- La2Ni3Si6 [Cmmm]: r2SCAN first-neighbor distance r(Ni–Si) 2.33 Å, first-neighbor distance r(La–Si) 3.11 Å
- C14H11F2N3S [P-1]: r²SCAN+rVV10 first-neighbor distance r(C–H) 1.08 Å, first-neighbor distance r(C–N) 1.16 Å, first-neighbor distance r(C–F) 1.35 Å, distance between nearest carbon atoms 1.38 Å, first-neighbor distance r(C–S) 1.74 Å
- BaLaAu<sub>2</sub>Zn<sub>2</sub> [P-3m1]: r2SCAN first-neighbor distance r(Au–Zn) 2.67 Å, first-neighbor distance r(La–Au) 3.22 Å, first-neighbor distance r(Ba–Zn) 3.54 Å
- C<sub>5</sub>H<sub>5</sub>NIBr [P-1]: r²SCAN+rVV10 first-neighbor distance r(H–N) 1.04 Å, first-neighbor distance r(C–H) 1.08 Å, distance between nearest carbon atoms 1.38 Å, first-neighbor distance r(C–Br) 1.88 Å, first-neighbor distance r(H–I) 2.48 Å
- La<sub>2</sub>Ni<sub>4</sub>AlSn<sub>3</sub> [P-4m2]: r2SCAN first-neighbor distance r(Ni–Al) 2.54 Å, first-neighbor distance r(Ni–Sn) 2.54 Å, first-neighbor distance r(La–Sn) 3.34 Å
- Pd<sub>2</sub>Cu<sub>3</sub>Au [P4/mmm]: r2SCAN first-neighbor distance r(Pd–Cu) 2.58 Å, first-neighbor distance r(Cu–Au) 2.65 Å
- YMg<sub>14</sub>Nb [Amm2]: r2SCAN first-neighbor distance r(Mg–Nb) 3.05 Å, distance between nearest magnesium atoms 3.08 Å, first-neighbor distance r(Y–Nb) 3.15 Å
- CaHf<sub>2</sub>Zn<sub>9</sub> [R-3m]: r2SCAN distance between nearest zinc atoms 2.55 Å, first-neighbor distance r(Hf–Zn) 2.95 Å, first-neighbor distance r(Ca–Zn) 3.02 Å